Calculated properties

We ran rev-vdW-DF2 on the band of the symmetric C-H stretch of CH3 bonded to C (2 modes per cell) at the reacting site after the step O-H* + Hf(MeCp)2Me(OMe) → O-Hf(MeCp)2Me* + MeOH on α-cristobalite SiO2(101) with a single-silanol density of 4.9 nm⁻² (slab model with a cell area of 1.6 nm²) (remark: such values missed their lab check in r2SCAN+rVV10; the product may have lower forms) and found that its harmonic vibrational frequency (intensity-weighted average) is 2938 cm-1.

We ran PBEsol on randomly distributed substitutional Nb on Al sites in Al [Fm-3m, cubic] (defect-to-lattice-site ratio 5.8:100) and found that its electronic density of states at the Fermi energy, N(E_F) is 0.42 states/(eV atom).

We ran LAK with a full core hole on r2SCAN geometries on an O atom (of a hydroxyl; neighbours Ga at 1.87 Å (which has 4 O), Ga at 2.20 Å (5 O), Ga at 2.31 Å (5 O); H at 1.008 Å; 1.01 Å from the defect) at interstitial H (charge +1; as a hydroxyl; nearest metals Ga at 2.2 Å, Ga at 2.4 Å, Ga at 2.7 Å, Ga at 2.7 Å and Ga at 2.8 Å) in In-Ga-O in the amorphous phase (In:Ga at. ratio 1:2) (1 eV broadening, energies calibrated against the measured ZnO peak) (remark: not checked against measurements; a learned potential made the glass; includes a lasting rearrangement of the glass) and found that its O K-edge σ_abs at peak 1 of 2 is 1.04 Mb and its oxygen K-edge photoabsorption cross section at peak 2 of 2 is 1.58 Mb.

When an ordered monolayer of the phosphonic acid C11H25O3P (R-PO(OH)2 → RPO3H* + ½ H2, R = undecyl) on bare Pt(111) surface is calculated with optB88-vdW on rev-vdW-DF2 geometries (remark: not checked against measurements; a small difference, which magnifies errors), the differential reaction energy per molecule from 3.75 to 4.28 molecules/nm² (negative = favorable) is -1.6 eV.